Simulation summary

RuSbAs in Pmn21, (011) surface, ending in Sb over Sb and Ru by r²SCAN → work function φ 4.23 eV
Cs2Ru(NO)Cl5·2H2O in P21/c, monoclinic, migration of the cesium vacancy, ion charge: 1, path: the easiest by r²SCAN on a learned potential's paths → diffusion barrier 0.51 eV
Cu6TaNbSe8 in F-43m, interstitial H by HSE → (+1/0) thermodynamic transition level above the valence band edge 1.03 eV, (+1/0) thermodynamic transition level below the conduction band edge 1.27 eV, (0/-1) thermodynamic transition level above the valence band edge 1.34 eV, (0/-1) thermodynamic transition level below the conduction band edge 0.96 eV
Li4InAsO6 in C2, Li vacancy, site 2a at 0 0.29 0 by r²SCAN with HSE06 band edges (remark: further charges may be stable) → full width at half maximum of the emission band at 300 K for electron capture at charge 0 0.80 eV
Sr6SeS5 in C2/m, monoclinic, Fe_{Sr}, 8j site at (0.25, 0.33, 0.75) by r²SCAN+rVV10 with HSE06 band edges → unpaired-electron count n_unp at a net charge of +1 5, unpaired-electron count n_unp at a net charge of 0 4, unpaired-electron count n_unp at a net charge of -1 3
ordered Hf0.5Ti0.5O2 in P2/c, monoclinic, Al_{Hf} by r²SCAN with HSE06 band edges (remark: further charges may be stable) → unpaired-electron count n_unp at a net charge of 0 1, unpaired-electron count n_unp at a net charge of -1 0.00
YPd2In in Fm-3m, (100) surface, ending in 2 Pd over YIn by r²SCAN → work function φ 4.51 eV
(001) BaCu2F8 surface in C2, monoclinic, top layer F, then F by r²SCAN → outward displacement of the outermost F atoms relative to the slab centre -0.29 Å
(011) silver ditungstate surface in P-1, triclinic, top layer Ag, then O, from the bulk band edges by HSE → ionization potential 6.25 eV
tetragonal perovskite strontium stannate, Li_{Sr} by r²SCAN with HSE06 band edges → full width at half maximum of the emission band at 300 K for electron capture at charge 0 0.62 eV
(100) Li2EuGeS4 surface in I-42m, tetragonal, top layer 2 S, then Li2EuGe, from the bulk band edges by HSE → electron affinity 4.12 eV
hexagonal Ga2S3 in P61, S vacancy, site 6a at 0.0 0.35 0.87 by r²SCAN with HSE06 band edges (remark: further charges may be stable) → zero-phonon line for electron capture in charge state +2 1.51 eV, lattice reorganization energy λ (e⁻ capture, initial q = +2) 1.12 eV, average phonon energy for electron capture in charge state +2 15 meV, S (Huang–Rhys, lower bound) for e⁻ capture at q = +2 75.8, classical ΔE_b for nonradiative electron capture at charge +2 0.03 eV
(112) Pd5InAs surface in P4/mmm, tetragonal, top layer 2 Pd, then PdInAs by r²SCAN → outward displacement of the outermost Pd atoms relative to the slab centre -0.10 Å
CdGa2SnAs4 in I-42m, (101) surface, ending in half a plane of Cd over As by r²SCAN+rVV10 → outward displacement of the outermost Cd atoms relative to the slab centre -0.73 Å
NaY(PO4)F in C2/m, monoclinic, V_{Na} by HSE (remark: further charges may be stable) → (0/-1) thermodynamic transition level above the valence band edge 0.67 eV, (0/-1) thermodynamic transition level below the conduction band edge 6.85 eV
Bi2Se2S in Pnma, orthorhombic, Ni_{Bi}, 4c lattice site at (0.01, 0.25, 0.17) in reduced coordinates by r²SCAN+rVV10 with HSE06 band edges (remark: further charges may be stable) → zero-phonon energy for hole capture at a centre of charge +2 0.96 eV, reorganization energy for hole capture by the q = +2 defect 0.61 eV, average vibrational quantum for hole capture by a center of charge +2 17 meV, Huang–Rhys factor (lower bound) for hole capture in the +2 charge state 36.8, ΔE_b (classical, nonradiative hole capture, q = +2) 0.05 eV